DFT results

SnGeSTe (space group Pm) (-1% biaxial strain in the (100) plane) was studied in GGA-PBEsol (remark: without LO-TO splitting), where its maximum zone-center phonon frequency (no LO-TO splitting) equals 222 cm-1.
Within rVV10, Nb3WS8 (space group C2/m) (remark: without LO-TO splitting) is found to have a maximum zone-center phonon frequency (no LO-TO splitting) of 381 cm-1.
Within r²SCAN, VMo2CrO6 (space group R3) (at 2 GPa) (remark: without LO-TO splitting) is found to have a maximum zone-center phonon frequency (no LO-TO splitting) of 685 cm-1.
Rb2AuBr (space group Fm-3m) (on the lattice of Cs2AuBr) was studied in GGA-PBEsol (remark: without LO-TO splitting), where its maximum zone-center phonon frequency (no LO-TO splitting) equals 61 cm-1.
Within PET-OMAD-S (machine-learned potential), ScZrSnN (space group P-3m1) (remark: without LO-TO splitting) is found to have a maximum zone-center phonon frequency (no LO-TO splitting) of 515 cm-1.
Within PET-OMAD-S (machine-learned potential), PdAlTe4 (space group C2/m) (remark: without LO-TO splitting) is found to have a maximum zone-center phonon frequency (no LO-TO splitting) of 262 cm-1.
Al3B2P3As2 (space group R3m) (+1.5% biaxial strain in the (0001) plane, other dimensions held) was studied in HSEsol (remark: without LO-TO splitting), where its maximum zone-center phonon frequency (no LO-TO splitting) equals 757 cm-1.
Within HSE, PdAgN2 (space group R-3m) (remark: without LO-TO splitting) is found to have a maximum zone-center phonon frequency (no LO-TO splitting) of 671 cm-1.
Bi4Te4I3Cl (space group Cm) was studied in PET-OMat-S+D3(BJ) (machine-learned potential) (remark: without LO-TO splitting), where its maximum zone-center phonon frequency (no LO-TO splitting) equals 168 cm-1.
Within HSE, MgAs2O6 (space group P-31m) (-1.6% uniaxial strain along [11-20]) (remark: without LO-TO splitting) is found to have a maximum zone-center phonon frequency (no LO-TO splitting) of 780 cm-1.
TiRuW2N4 (space group Amm2) was studied in PET-OMAD-S (machine-learned potential) (remark: without LO-TO splitting), where its maximum zone-center phonon frequency (no LO-TO splitting) equals 645 cm-1.
Within GGA-PBEsol, Zr2As (space group I4/mmm) (-1% uniaxial strain along [001]) (remark: without LO-TO splitting) is found to have a maximum zone-center phonon frequency (no LO-TO splitting) of 278 cm-1.
Within MACE-MPA-0 (machine-learned potential), SrCu2O3 (space group Pmmn) (-1.5% uniaxial strain along [001]) (remark: without LO-TO splitting) is found to have a maximum zone-center phonon frequency (no LO-TO splitting) of 558 cm-1.
Ga2Al3P3As2 (space group R3m) (-0.5% biaxial strain in the (0001) plane) was studied in r²SCAN (remark: without LO-TO splitting), where its maximum zone-center phonon frequency (no LO-TO splitting) equals 457 cm-1.
AsF4 (space group P1) (at 1.5 GPa) was studied in MACE-MPA-0+D3(BJ) (machine-learned potential) (remark: without LO-TO splitting), where its maximum zone-center phonon frequency (no LO-TO splitting) equals 715 cm-1.
ZnGaAlSeTe3 (space group P1) was studied in HSE12 (remark: without LO-TO splitting), where its maximum zone-center phonon frequency (no LO-TO splitting) equals 344 cm-1.